Relaxed structures from a DFT study of these cases:
- C on O's site with added H near the interface of amorphous SiO2 on amorphous InGaZnO4 (model 2)
- C on O's site near the interface of amorphous SiO2 on amorphous InGaZnO4 (model 2)

They can include metastable forms and reference structures, such as a clean host or a free molecule. Learned potentials proposed many of the starting structures, and made any amorphous part.

A periodic cell (CGa20HIn20O149Si35Zn20, charge -1), relaxed in r2SCAN:
246
Lattice="11 0 0 0 11 0 0 0 26.7144" pbc="T T T"
O 7.061 1.48 0.1
In 8.466 5.879 0.139
In 0.066 9.036 0.069
O 3.546 9.045 0.138
Zn 9.052 1.135 0.201
O 7.286 3.995 0.479
Zn 10.729 3.537 0.591
O 6.705 6.994 0.648
O 6.875 9.599 0.929
Ga 2.636 10.507 1.086
O 9.807 10.555 1.064
Zn 2.663 7.56 1.247
O 9.758 7.762 1.206
Zn 6.129 0.381 1.351
O 3.946 6.202 1.609
O 9.559 2.377 1.74
Zn 2.388 2.562 1.69
O 4.313 0.051 1.78
O 1.494 9.197 1.835
O 1.033 4.038 1.985
O 1.738 0.843 2.129
O 9.089 5.297 2.116
In 8.549 9.185 2.246
Zn 10.743 0.782 2.312
Zn 10.668 6.543 2.395
In 7.923 3.411 2.514
In 5.736 6.553 2.457
O 3.694 3.35 2.76
O 1.496 6.821 2.858
O 6.652 1.774 3.147
In 2.847 5.209 3.127
O 7.46 7.599 3.269
Ga 4.56 10.207 3.418
O 6.696 4.892 3.46
O 3.636 8.664 3.639
Ga 1.72 8.536 3.69
Zn 4.848 2.299 3.823
In 0.024 3.731 3.785
O 6.344 10.127 3.78
O 8.934 10.586 3.767
Ga 8.374 5.965 4
O 0.219 1.705 4.079
Zn 1.947 0.782 4.267
O 4.521 6.162 4.347
O 10.081 6.633 4.346
O 9.081 4.007 4.428
O 3.899 0.582 4.47
Ga 7.331 0.586 4.481
O 1.011 9.993 4.668
O 1.691 4.499 4.906
Zn 6.748 8.461 4.962
Zn 10.214 0.373 5.063
Ga 5.787 4.997 5.189
H 8.725 9.671 5.272
O 4.643 3.47 5.439
O 1.97 7.627 5.427
Ga 3.818 7.572 5.431
O 7.142 6.488 5.543
O 8.591 1.356 5.668
Ga 2.846 3.484 5.961
O 5.071 8.899 5.995
O 8.126 9.474 6.027
O 2.32 1.723 6.224
In 0.142 6.644 6.159
O 6.172 0.907 6.26
In 4.293 0.016 6.494
In 8.991 3.276 6.474
O 6.947 4.198 6.479
Ga 0.949 9.576 6.572
O 10.91 0.166 6.866
O 4.361 6.508 6.978
O 9.487 5.307 7.107
O 2.66 9.914 7.235
Zn 6.069 2.659 7.276
Ga 7.706 5.848 7.254
Zn 7.854 0.457 7.373
Ga 0.878 1.58 7.43
O 10.877 3.104 7.487
C 10.78 8.332 7.495
Zn 5.641 7.876 7.62
Ga 8.931 8.777 7.624
O 3.016 3.938 7.732
O 1.396 6.054 8.008
O 7.563 7.575 8.04
O 8.026 2.276 8.192
Ga 3.19 5.737 8.157
Zn 0.036 4.722 8.502
O 4.385 0.652 8.587
O 8.182 10.106 8.784
Zn 3.304 2.411 8.853
O 7.215 5.24 9.029
O 1.616 1.34 9.107
O 5.444 3.067 9.057
Ga 0.573 7.609 9.139
O 5.163 8.779 9.193
In 3.354 9.807 9.194
O 10.421 6.161 9.742
O 4.162 5.794 9.758
O 2.382 7.925 9.777
Ga 8.528 2.496 9.929
Ga 5.656 4.679 9.902
O 9.931 1.327 10.125
Ga 8.659 5.754 10.051
Zn 9.585 10.437 10.13
In 5.247 1.373 10.432
In 6.804 8.893 10.397
Ga 0.629 1.891 10.549
O 10.895 9.027 10.631
O 3.621 2.64 10.817
O 9.012 4.072 10.797
O 0.945 3.695 10.912
Ga 3.618 7.136 11.089
O 8.006 7.097 11.14
O 3.219 10.605 11.096
O 7.247 1.934 11.168
O 5.819 10.612 11.402
Ga 2.66 3.898 11.644
O 8.399 9.73 11.635
O 5.985 4.751 11.718
In 1.405 9.947 11.799
O 5.317 7.846 11.854
Zn 10.528 4.605 11.988
O 0.786 0.992 12.142
O 2.956 5.676 12.183
In 9.641 8.078 12.262
O 2.746 8.252 12.451
In 7.359 0.298 12.647
Zn 7.072 3.39 12.582
O 10.77 6.375 12.646
In 6.724 6.413 12.766
In 4.291 9.721 12.771
Zn 1.412 7.05 13.223
O 2.596 3.417 13.432
O 0.288 9.014 13.492
O 6.164 2.002 13.602
O 8.07 4.732 13.642
O 10.354 3.449 13.705
O 8.184 7.578 13.844
O 8.885 0.669 13.912
In 0.973 2.061 13.888
O 2.398 10.544 13.88
In 3.467 5.11 14.211
O 5.62 10.595 14.167
O 5.275 6.24 14.392
Si 1.129 9.889 14.602
Si 9.182 4.084 14.653
Si 5.587 1.101 14.814
O 0.126 0.098 15.074
O 2.158 6.521 15.097
Si 9.483 10.975 15.203
O 4.105 1.559 15.27
Si 8.163 8.097 15.375
O 8.997 9.459 15.401
O 8.345 3.024 15.55
O 4.026 8.252 15.621
O 1.613 2.527 15.742
Si 5.301 7.255 15.688
O 9.886 5.04 15.788
O 6.586 8.193 15.763
O 1.466 8.965 15.88
O 6.545 1.202 16.131
Si 3.135 2.484 16.15
Si 2.529 7.775 16.079
O 3.881 4.039 16.157
O 8.79 7.206 16.548
O 9.123 0.735 16.577
Si 7.963 1.85 16.578
O 5.139 6.249 16.95
Si 9.408 5.839 17.114
Si 4.674 4.78 17.429
O 3.167 2.036 17.688
O 2.596 7.477 17.653
O 5.938 3.921 17.873
O 8.288 5.038 17.955
O 7.95 2.4 18.097
O 10.572 6.22 18.173
O 0.757 0.834 18.399
Si 7.407 3.838 18.563
O 3.674 4.884 18.668
Si 2.018 1.827 18.793
Si 2.596 7.947 19.201
O 9.876 9.816 19.248
O 1.397 3.238 19.273
O 3.012 9.492 19.417
Si 10.869 0.09 19.552
Si 10.873 6.598 19.728
O 1.139 7.594 19.778
O 2.899 1.124 19.961
O 3.651 7.087 20.052
O 7.381 3.917 20.167
Si 3.826 5.496 20.171
O 9.953 1.183 20.343
O 9.701 7.471 20.445
O 0.158 5.205 20.525
Si 2.581 10.636 20.498
Si 9.304 9.037 20.602
O 0.983 10.531 20.602
Si 1.279 4.036 20.678
O 5.29 5.314 20.754
O 2.687 4.764 21.043
O 7.714 9.097 20.963
Si 6.512 4.502 21.405
Si 9.406 0.641 21.781
O 1.001 2.905 21.795
O 9.846 10.033 21.82
O 7.781 0.591 21.854
O 3.235 10.499 21.935
O 5.863 3.277 22.225
Si 7.263 10.067 22.221
O 7.367 5.508 22.3
O 5.678 9.895 22.34
O 10.045 1.562 22.936
Si 4.411 10.63 23.015
Si 0.475 2.295 23.191
O 4.89 1.127 23.366
O 9.682 5.078 23.39
O 8.836 7.488 23.364
Si 8.313 5.951 23.542
Si 5.328 2.655 23.598
O 7.909 9.831 23.694
O 1.399 1.232 24.01
O 3.976 3.391 24.159
O 0.478 3.504 24.239
O 1.023 6.021 24.248
O 3.84 9.937 24.343
Si 8.915 8.752 24.385
Si 10.829 4.946 24.5
O 6.509 2.853 24.698
O 3.322 7.35 24.796
O 10.361 9.24 24.841
O 7.644 5.713 24.956
Si 2.132 6.399 25.371
O 5.642 8.498 25.422
Si 4.04 8.703 25.364
Si 1.252 1.27 25.645
Si 3.508 3.538 25.702
O 8.194 8.316 25.786
O 2.797 4.973 25.9
O 10.287 4.962 26.043
O 10.828 1.819 26.191
O 2.422 2.374 26.217
Si 6.435 2.935 26.325
O 1.587 10.816 26.256
O 1.355 7.197 26.537
Si 6.773 8.395 26.546
O 4.823 3.183 26.617

A periodic cell (CGa20HIn20O149Si35Zn20, charge +5), relaxed in r2SCAN:
246
Lattice="11 0 0 0 11 0 0 0 26.7144" pbc="T T T"
O 4.934 3.276 0.01
O 3.96 9.203 0.11
Zn 10.624 3.385 0.398
O 6.686 1.175 0.535
O 7.496 3.59 0.54
O 6.839 6.678 0.625
Zn 5.691 10.543 0.79
O 7.03 9.22 0.936
O 9.823 10.483 0.982
Ga 2.771 10.611 1.012
Zn 2.96 7.712 1.071
Zn 0.074 0.834 1.391
Zn 8.382 0.779 1.395
Zn 2.516 2.892 1.35
O 10.236 7.803 1.412
Zn 0.211 6.136 1.486
O 1.695 9.22 1.629
O 0.991 4.208 1.728
O 4.022 6.319 1.68
O 1.89 1.072 1.949
O 9.715 2.338 1.946
O 9.233 5.284 2.011
O 4.303 10.867 2.028
In 8.857 9.055 2.302
In 5.898 6.587 2.484
In 8.017 3.445 2.676
O 3.323 3.34 3.047
O 1.396 6.799 3.115
In 3.012 5.425 3.317
Ga 1.257 8.656 3.316
O 8.39 10.915 3.26
O 7.675 7.609 3.365
O 6.67 2.09 3.54
In 0.148 3.496 3.488
O 6.972 5.084 3.595
Ga 8.751 6.001 3.707
Ga 4.346 10.267 3.742
Zn 2.264 1.426 3.867
Zn 4.897 2.614 3.923
O 10.68 9.401 4.003
O 2.985 9.067 4.217
O 4.685 6.327 4.278
Zn 10.096 0.359 4.36
O 0.489 1.691 4.399
O 9.449 4.157 4.433
O 3.934 0.889 4.548
O 5.971 10.01 4.515
Ga 7.178 0.621 4.605
H 1.437 7.065 4.682
O 1.615 4.572 5.038
Zn 6.869 8.367 5.026
O 9.746 6.816 5.098
Ga 5.867 5.233 5.251
O 8.783 1.194 5.583
O 4.646 3.778 5.573
O 1.348 7.502 5.584
Ga 10.029 8.603 5.62
Ga 3.018 8.315 5.979
O 8.302 9.24 6.028
Ga 2.887 3.767 6.192
In 0.222 5.718 6.229
O 6.597 6.806 6.218
O 6.306 1.114 6.348
O 7.214 4.306 6.263
In 9.187 3.138 6.383
In 4.341 0.55 6.624
O 0.263 10.849 6.589
O 2.658 1.96 6.673
O 3.806 7.004 6.972
C 0.109 9.641 7.017
O 3.236 9.815 7.014
Ga 7.948 5.849 7.182
Zn 6.283 2.949 7.321
O 9.608 4.997 7.339
Zn 8.026 0.626 7.379
Ga 0.996 1.454 7.392
O 0.05 2.97 7.41
Ga 7.966 8.862 7.841
O 2.875 4.358 7.92
Zn 5.478 7.15 7.986
O 8.084 2.434 8.132
O 1.024 6.258 8.091
O 8.835 7.302 8.138
O 0.648 9.258 8.092
Ga 2.869 6.195 8.371
O 6.273 8.758 8.616
O 8.574 10.359 8.634
O 4.329 0.739 8.706
Zn 3.357 2.666 8.793
O 6.996 5.657 8.853
O 5.398 3.214 8.998
Zn 10.947 4.626 9.021
O 1.538 0.98 9.099
In 2.88 10.165 9.082
Ga 0.528 7.717 9.441
O 4.369 6.176 9.573
O 2.441 7.85 9.631
Ga 8.645 6.153 9.799
Ga 8.524 2.609 9.914
Ga 5.645 4.814 9.867
O 9.913 1.434 10.118
O 10.482 6.373 10.088
O 9.111 4.313 10.335
Zn 9.596 10.539 10.257
In 5.211 1.473 10.508
Ga 0.647 1.857 10.513
O 3.487 2.637 10.732
O 0.884 3.725 10.656
In 6.68 8.931 10.658
O 10.917 9.09 10.677
O 7.227 2.048 11.117
O 7.906 7.172 11.143
O 3.184 10.45 11.063
Ga 3.558 7.192 11.174
O 5.765 10.684 11.422
Ga 2.551 3.911 11.601
O 5.955 4.787 11.647
O 8.385 9.793 11.639
O 5.222 7.93 11.843
Zn 10.352 4.734 11.933
In 1.367 10.018 11.946
O 3.03 5.633 12.044
O 0.826 1.066 12.135
In 9.57 8.094 12.346
O 2.631 8.219 12.466
Zn 6.939 3.416 12.637
In 7.326 0.363 12.69
In 6.685 6.387 12.803
O 10.681 6.403 12.777
In 4.198 9.704 12.907
O 2.404 3.494 13.362
Zn 1.266 7.135 13.415
O 6.031 1.986 13.5
O 8.038 4.773 13.504
O 10.268 3.518 13.563
O 0.235 9.034 13.557
O 8.962 0.754 13.787
O 8.078 7.613 13.819
In 0.822 2.132 13.925
O 2.363 10.506 13.908
In 3.357 5.111 14.226
O 5.587 10.614 14.167
O 5.186 6.257 14.339
Si 9.13 4.143 14.579
Si 1.085 9.902 14.692
Si 5.492 1.136 14.797
Si 9.438 0.033 15.132
O 0.096 0.139 15.068
O 2.095 6.54 15.12
O 4.001 1.602 15.175
O 8.868 9.544 15.243
O 8.27 3.051 15.395
Si 8.101 8.146 15.363
O 3.964 8.274 15.551
O 1.538 2.58 15.734
O 9.828 5.089 15.699
Si 5.23 7.258 15.67
O 6.532 8.168 15.766
O 1.423 8.971 15.947
O 6.483 1.291 16.062
Si 3.059 2.485 16.147
O 3.782 4.046 16.144
Si 2.504 7.784 16.127
O 9.054 0.788 16.482
Si 7.917 1.921 16.5
O 8.861 7.305 16.476
O 5.008 6.256 16.907
Si 9.422 5.909 17.054
Si 4.651 4.761 17.398
O 3.149 1.947 17.641
O 5.993 3.942 17.618
O 2.631 7.44 17.67
O 8.276 5.147 17.89
O 8.005 2.49 17.994
O 10.623 6.242 18.08
O 0.766 0.768 18.405
Si 7.401 3.911 18.43
O 3.803 4.747 18.743
Si 2.039 1.745 18.794
O 1.429 3.166 19.247
Si 2.667 7.852 19.244
O 9.904 9.769 19.245
O 3.052 9.401 19.461
Si 10.893 0.034 19.569
Si 10.899 6.533 19.665
O 1.223 7.439 19.815
O 2.931 1.042 19.952
O 7.258 3.936 20.017
O 3.774 6.992 20.033
Si 3.838 5.399 20.239
O 9.978 1.102 20.404
O 0.058 5.099 20.419
O 9.744 7.405 20.397
Si 2.601 10.56 20.504
Si 1.228 3.998 20.612
Si 9.35 8.958 20.576
O 1.006 10.469 20.62
O 7.764 9.001 20.949
O 2.577 4.787 21.026
O 5.159 5.083 21.066
Si 6.59 4.45 21.38
Si 9.469 0.528 21.837
O 0.961 2.907 21.782
O 9.878 9.91 21.853
O 7.852 0.476 21.993
O 3.239 10.424 21.965
O 7.536 5.56 22.053
Si 7.327 9.936 22.216
O 5.734 9.821 22.268
O 6.39 3.21 22.403
Si 4.503 10.608 22.908
O 10.136 1.427 23.009
O 4.939 1.126 23.212
Si 0.525 2.236 23.151
O 9.754 4.898 23.349
O 9.055 7.309 23.349
Si 8.403 5.823 23.368
Si 5.606 2.526 23.596
O 7.884 9.563 23.724
O 1.56 1.219 23.927
O 4.338 3.443 24.127
O 0.553 3.401 24.301
O 1.083 5.974 24.302
Si 9.024 8.588 24.316
O 4.111 9.948 24.343
Si 10.908 4.859 24.438
O 7.578 5.497 24.712
O 10.457 9.172 24.746
O 6.593 2.385 24.906
O 3.324 7.423 24.901
Si 4.271 8.684 25.284
Si 2.226 6.33 25.378
O 5.82 8.229 25.396
Si 1.516 1.27 25.532
Si 3.763 3.569 25.6
O 8.434 8.003 25.788
O 2.98 4.952 25.859
O 10.331 4.943 26.015
O 2.708 2.357 26.097
O 1.817 10.792 26.159
O 0.191 1.747 26.338
Si 6.43 2.61 26.49
Si 6.984 8.069 26.484
In 8.343 5.436 26.581
In 0.092 9.004 26.634
O 1.478 7.007 26.681

A periodic cell (CGa20HIn20O149Si35Zn20, charge +5), relaxed in r2SCAN:
246
Lattice="11 0 0 0 11 0 0 0 26.7144" pbc="T T T"
O 4.908 3.275 0.011
O 3.925 9.152 0.15
Zn 10.627 3.345 0.318
O 7.475 3.625 0.519
O 6.67 1.198 0.551
O 6.845 6.703 0.617
Zn 5.683 10.548 0.8
O 7.06 9.262 0.913
O 9.832 10.468 0.977
Zn 2.887 7.645 1.141
Ga 2.746 10.524 1.089
Zn 8.385 0.755 1.337
O 10.14 7.734 1.311
Zn 0.089 0.807 1.382
Zn 2.54 2.859 1.358
Zn 0.211 6.109 1.405
O 0.982 4.127 1.642
O 4.017 6.26 1.673
O 1.675 9.157 1.752
O 9.694 2.318 1.906
O 1.89 1.046 1.973
O 9.242 5.259 2.003
O 4.311 10.853 2.054
In 8.907 9.055 2.31
In 5.881 6.576 2.448
In 8.009 3.453 2.629
O 1.397 6.685 2.935
O 3.303 3.327 3.079
O 8.375 10.95 3.246
O 7.653 7.636 3.339
In 0.109 3.487 3.39
In 3.009 5.429 3.356
Ga 1.321 8.461 3.488
O 6.65 2.156 3.567
O 6.991 5.102 3.571
Ga 8.743 6.023 3.66
Ga 4.374 10.283 3.774
Zn 2.246 1.451 3.876
O 10.67 9.423 3.934
Zn 4.87 2.643 3.969
O 3.103 9.02 4.227
Zn 10.103 0.388 4.266
O 4.721 6.323 4.274
O 0.462 1.736 4.415
O 9.444 4.112 4.407
Ga 7.162 0.694 4.584
O 3.915 0.9 4.58
O 6.007 10.074 4.584
O 1.681 4.596 5.05
Zn 6.842 8.375 4.971
O 9.701 6.86 5.054
Ga 5.915 5.266 5.235
O 1.208 7.795 5.447
O 8.764 1.058 5.649
Ga 10.323 8.573 5.577
O 4.68 3.816 5.652
H 8.535 10.205 5.94
In 0.318 5.863 6.046
Ga 2.914 8.368 5.996
O 8.393 9.234 6.017
O 7.264 4.364 6.235
O 6.652 6.875 6.224
Ga 2.909 3.828 6.251
O 6.28 1.209 6.368
In 9.232 3.14 6.364
In 4.332 0.584 6.649
O 0.286 10.914 6.622
O 2.678 2.022 6.744
O 3.768 7.05 6.93
O 3.212 9.859 7.044
Ga 8.045 5.891 7.148
C 0.114 9.717 7.066
O 9.715 5.046 7.199
Zn 6.245 3.078 7.29
Ga 1.018 1.478 7.444
Zn 7.849 0.759 7.527
O 0.027 2.958 7.51
O 1.046 6.4 7.942
Zn 5.469 7.207 7.911
Ga 8.015 8.861 7.922
O 2.795 4.415 7.988
O 8.079 2.559 8.14
O 8.923 7.338 8.126
O 0.628 9.341 8.158
Ga 2.87 6.273 8.374
O 6.307 8.774 8.617
O 8.601 10.42 8.578
O 4.36 0.745 8.732
Zn 3.372 2.712 8.819
Zn 0.083 4.631 8.834
O 7.085 5.656 8.818
O 5.376 3.272 8.983
O 1.551 0.99 9.143
In 2.877 10.202 9.097
Ga 0.496 7.703 9.395
O 4.439 6.25 9.52
O 2.417 7.807 9.653
Ga 5.691 4.873 9.833
Ga 8.678 6.095 9.83
Ga 8.53 2.64 9.936
O 10.538 6.251 9.981
O 9.898 1.436 10.117
Zn 9.585 10.544 10.258
In 5.21 1.484 10.53
Ga 0.629 1.865 10.53
O 9.017 4.313 10.48
O 0.885 3.726 10.639
In 6.652 8.911 10.683
O 10.873 9.045 10.675
O 3.484 2.619 10.752
O 7.219 2.022 11.104
O 7.927 7.171 11.131
O 3.161 10.418 11.077
Ga 3.553 7.193 11.18
O 5.739 10.671 11.43
Ga 2.543 3.908 11.594
O 5.975 4.796 11.616
O 8.364 9.8 11.623
Zn 10.39 4.719 11.905
O 5.215 7.917 11.867
In 1.34 9.993 11.942
O 3.071 5.614 12.022
O 0.796 1.046 12.142
In 9.551 8.107 12.359
O 2.621 8.203 12.482
Zn 6.953 3.416 12.606
In 7.303 0.355 12.694
O 10.684 6.414 12.712
In 6.687 6.369 12.809
In 4.175 9.695 12.932
O 2.366 3.509 13.357
Zn 1.244 7.128 13.425
O 6.022 1.996 13.486
O 8.002 4.76 13.546
O 10.257 3.52 13.556
O 0.218 9.031 13.559
O 8.939 0.726 13.798
O 8.07 7.601 13.822
In 0.802 2.128 13.928
O 2.343 10.503 13.909
In 3.347 5.107 14.223
O 5.57 10.625 14.169
O 5.175 6.249 14.34
Si 9.124 4.134 14.585
Si 1.069 9.9 14.698
Si 5.476 1.153 14.787
Si 9.421 0.01 15.143
O 0.077 0.134 15.078
O 2.078 6.531 15.119
O 3.985 1.62 15.159
O 8.881 9.51 15.249
O 8.304 3.023 15.414
Si 8.086 8.127 15.371
O 3.946 8.268 15.545
O 1.523 2.578 15.734
O 9.827 5.089 15.695
Si 5.215 7.253 15.668
O 6.513 8.17 15.754
O 1.405 8.961 15.946
O 6.463 1.304 16.054
Si 3.044 2.486 16.149
O 3.762 4.048 16.149
Si 2.488 7.775 16.128
O 9.018 0.744 16.498
Si 7.906 1.902 16.509
O 8.82 7.276 16.493
O 4.994 6.257 16.909
Si 9.416 5.889 17.062
Si 4.646 4.757 17.398
O 3.139 1.932 17.637
O 5.994 3.942 17.591
O 2.616 7.432 17.669
O 8.29 5.109 17.904
O 7.98 2.46 18.006
O 10.618 6.236 18.079
O 0.764 0.749 18.411
Si 7.387 3.889 18.431
Si 2.038 1.725 18.799
O 3.815 4.73 18.753
Si 2.655 7.839 19.246
O 9.904 9.751 19.249
O 1.429 3.145 19.255
O 3.041 9.387 19.464
Si 10.89 0.018 19.577
Si 10.89 6.515 19.669
O 1.214 7.423 19.82
O 2.936 1.023 19.953
O 7.216 3.915 20.013
O 3.765 6.979 20.029
Si 3.832 5.388 20.248
O 9.972 1.086 20.407
O 0.051 5.078 20.418
O 9.732 7.387 20.397
Si 2.6 10.545 20.514
Si 1.222 3.977 20.62
Si 9.341 8.942 20.578
O 1.004 10.462 20.632
O 7.753 8.991 20.95
O 2.569 4.774 21.028
O 5.147 5.086 21.089
Si 6.576 4.439 21.386
Si 9.463 0.511 21.84
O 0.965 2.884 21.792
O 9.873 9.892 21.853
O 7.845 0.462 21.994
O 7.544 5.542 22.036
O 3.238 10.4 21.973
Si 7.318 9.922 22.222
O 5.727 9.797 22.3
O 6.374 3.201 22.409
Si 4.492 10.587 22.932
O 10.138 1.404 23.013
O 4.931 1.109 23.214
Si 0.529 2.207 23.163
O 9.767 4.884 23.32
Si 8.414 5.808 23.349
O 9.063 7.296 23.33
Si 5.588 2.513 23.599
O 7.894 9.553 23.721
O 1.561 1.181 23.939
O 4.313 3.422 24.125
O 0.55 3.38 24.304
O 1.095 5.958 24.262
Si 9.034 8.573 24.304
Si 10.918 4.848 24.412
O 4.083 9.95 24.375
O 7.593 5.473 24.692
O 10.461 9.155 24.747
O 6.574 2.38 24.91
O 3.343 7.402 24.878
Si 2.23 6.325 25.346
Si 4.249 8.677 25.314
O 5.812 8.262 25.407
Si 1.521 1.211 25.546
Si 3.734 3.55 25.598
O 2.951 4.934 25.846
O 8.421 7.978 25.757
O 10.338 4.942 25.99
O 2.699 2.32 26.1
O 1.805 10.742 26.211
O 0.176 1.687 26.315
Si 6.411 2.626 26.489
Si 6.989 8.098 26.478
In 8.359 5.479 26.562
O 1.465 7.021 26.628
In 0.105 8.973 26.638

A periodic cell (CGa20HIn20O149Si35Zn20, charge +5), relaxed in r2SCAN:
246
Lattice="11 0 0 0 11 0 0 0 26.7144" pbc="T T T"
O 4.888 3.308 0.005
O 3.876 9.177 0.164
Zn 10.602 3.393 0.323
O 6.653 1.232 0.54
O 7.46 3.655 0.505
O 6.795 6.73 0.64
Zn 5.663 10.594 0.811
O 7.027 9.295 0.913
O 9.811 10.516 0.962
Ga 2.708 10.558 1.105
Zn 2.848 7.692 1.176
Zn 8.37 0.811 1.317
O 10.121 7.785 1.326
Zn 0.066 0.852 1.383
Zn 2.526 2.917 1.356
Zn 0.186 6.156 1.426
O 0.964 4.181 1.627
O 3.99 6.329 1.731
O 1.634 9.197 1.792
O 9.682 2.375 1.928
O 1.865 1.1 1.968
O 9.193 5.323 1.979
O 4.277 10.914 2.04
In 8.873 9.106 2.301
In 5.863 6.644 2.501
In 7.987 3.519 2.615
O 1.33 6.715 2.998
O 3.277 3.381 3.088
O 8.355 -0.001 3.201
In 0.114 3.538 3.383
In 2.991 5.491 3.404
O 7.631 7.695 3.358
O 6.622 2.206 3.514
Ga 1.252 8.509 3.542
O 6.99 5.151 3.602
Ga 8.739 6.085 3.668
Ga 4.356 10.321 3.755
Zn 2.257 1.518 3.86
Zn 4.859 2.699 3.968
O 10.594 9.498 3.958
Zn 10.104 0.46 4.223
O 3.096 9.057 4.212
O 4.72 6.352 4.325
O 0.485 1.806 4.426
O 9.512 4.293 4.401
Ga 7.163 0.727 4.513
O 5.999 10.114 4.518
O 3.91 0.943 4.578
Zn 6.927 8.485 5.025
O 1.697 4.675 5.095
O 9.623 6.992 5.091
Ga 5.926 5.293 5.27
O 8.819 1.345 5.454
O 1.183 7.919 5.46
Ga 10.073 8.761 5.624
O 4.684 3.848 5.667
In 0.304 6.018 5.975
Ga 2.902 8.416 5.979
O 8.298 9.442 6.137
O 6.339 1.194 6.303
In 9.287 3.255 6.33
Ga 2.918 3.887 6.277
O 7.286 4.406 6.27
O 6.667 6.93 6.282
In 4.382 0.609 6.624
O 0.243 10.977 6.67
O 2.732 2.071 6.795
O 3.744 7.094 6.934
O 3.231 9.899 7.034
Zn 8.119 0.665 7.14
C 0.078 9.764 7.088
O 9.753 5.127 7.184
Ga 8.077 5.949 7.174
Zn 6.364 3.009 7.293
Ga 1.061 1.515 7.455
O 0.063 2.995 7.535
Ga 7.924 8.836 7.848
O 1.051 6.449 7.9
Zn 5.432 7.245 7.889
O 2.779 4.448 8.035
O 8.175 2.422 8.069
O 8.947 7.414 8.208
O 0.611 9.362 8.162
Ga 2.871 6.305 8.38
O 4.448 0.717 8.718
Zn 0.198 4.633 8.749
O 6.286 8.767 8.685
O 8.349 10.5 8.738
Zn 3.452 2.729 8.793
O 7.17 5.616 8.845
O 5.433 3.261 8.955
O 1.609 0.976 9.136
In 2.938 10.218 9.083
H 7.553 10.764 9.226
Ga 0.472 7.664 9.352
O 4.49 6.253 9.511
O 2.41 7.75 9.679
Ga 5.736 4.861 9.812
Ga 8.587 2.564 9.862
Ga 8.725 5.998 9.874
O 10.578 6.156 9.959
O 9.965 1.356 10.073
Zn 9.688 10.514 10.406
In 5.244 1.441 10.535
Ga 0.688 1.821 10.527
O 9.011 4.211 10.532
O 3.527 2.578 10.727
O 0.926 3.672 10.665
In 6.669 8.757 10.745
O 10.886 8.972 10.678
O 7.282 1.912 11.044
O 3.201 10.36 11.075
Ga 3.566 7.138 11.181
O 7.962 7.065 11.183
O 5.79 10.59 11.39
Ga 2.591 3.855 11.592
O 6.002 4.723 11.599
O 8.392 9.713 11.632
Zn 10.45 4.63 11.89
O 5.223 7.836 11.927
In 1.381 9.91 11.929
O 3.1 5.562 12.032
O 0.799 0.962 12.128
In 9.572 8.017 12.395
Zn 7.046 3.336 12.52
O 2.639 8.148 12.491
In 7.31 0.277 12.692
O 10.722 6.334 12.701
In 6.709 6.255 12.848
In 4.194 9.628 12.95
O 2.418 3.433 13.35
O 6.042 1.956 13.434
Zn 1.271 7.055 13.428
O 8.035 4.668 13.543
O 0.236 8.971 13.547
O 10.308 3.463 13.567
O 8.942 0.672 13.79
O 8.087 7.51 13.846
In 0.844 2.057 13.915
O 2.355 10.452 13.906
O 5.59 10.595 14.149
In 3.367 5.041 14.232
O 5.193 6.179 14.36
Si 9.171 4.08 14.589
Si 1.077 9.845 14.688
Si 5.497 1.133 14.754
O 0.084 0.079 15.066
O 4.007 1.583 15.148
O 2.096 6.469 15.127
Si 9.427 10.954 15.135
O 8.897 9.447 15.22
O 8.378 2.971 15.441
Si 8.09 8.074 15.381
O 3.954 8.215 15.528
O 1.546 2.532 15.722
O 9.847 5.078 15.68
Si 5.225 7.205 15.671
O 6.513 8.14 15.742
O 1.41 8.904 15.934
O 6.484 1.289 16.017
Si 3.064 2.44 16.149
Si 2.498 7.724 16.126
O 3.788 3.999 16.152
O 9.014 0.666 16.498
Si 7.928 1.85 16.512
O 8.801 7.235 16.524
O 5.011 6.219 16.92
Si 9.425 5.848 17.063
Si 4.652 4.72 17.409
O 3.14 1.888 17.637
O 5.994 3.903 17.637
O 2.634 7.41 17.671
O 8.313 5.033 17.887
O 7.971 2.393 18.014
O 10.618 6.213 18.084
O 0.752 0.728 18.409
Si 7.404 3.832 18.446
O 3.781 4.71 18.736
Si 2.029 1.701 18.798
O 1.425 3.126 19.247
Si 2.658 7.821 19.249
O 9.879 9.738 19.256
O 3.048 9.367 19.471
Si 10.878 10.997 19.578
Si 10.887 6.504 19.673
O 1.211 7.413 19.812
O 2.92 1.003 19.958
O 7.27 3.877 20.03
O 3.761 6.954 20.032
Si 3.825 5.361 20.234
O 9.973 1.075 20.409
O 0.055 5.066 20.418
O 9.73 7.377 20.402
Si 2.59 10.523 20.518
Si 1.219 3.958 20.615
Si 9.327 8.93 20.593
O 0.994 10.425 20.62
O 2.571 4.746 21.027
O 5.16 5.047 21.031
O 7.74 8.976 20.971
Si 6.586 4.42 21.377
Si 9.453 0.507 21.842
O 0.953 2.867 21.784
O 9.863 9.889 21.859
O 7.834 0.459 21.984
O 7.522 5.546 22.032
O 3.218 10.391 21.982
Si 7.301 9.924 22.232
O 5.708 9.81 22.31
O 6.361 3.196 22.407
Si 4.47 10.598 22.941
O 10.118 1.409 23.013
O 4.899 1.125 23.21
Si 0.507 2.217 23.165
O 9.746 4.906 23.311
O 9.024 7.31 23.337
Si 8.385 5.817 23.35
Si 5.561 2.526 23.598
O 7.871 9.57 23.735
O 1.536 1.197 23.951
O 4.288 3.444 24.119
O 0.53 3.404 24.289
O 1.069 5.983 24.275
Si 9 8.578 24.322
Si 10.891 4.871 24.408
O 4.058 9.978 24.39
O 7.562 5.478 24.689
O 10.428 9.154 24.762
O 6.547 2.398 24.905
O 3.303 7.434 24.884
Si 4.209 8.704 25.331
Si 2.2 6.352 25.363
O 5.77 8.284 25.421
Si 1.494 1.244 25.556
Si 3.713 3.577 25.593
O 8.376 7.978 25.77
O 2.933 4.962 25.851
O 10.301 4.969 25.978
O 2.678 2.349 26.1
O 1.763 10.772 26.227
O 0.15 1.734 26.317
Si 6.391 2.659 26.482
Si 6.944 8.118 26.494
In 8.327 5.526 26.562
O 1.442 7.046 26.651
In 0.088 9.016 26.651
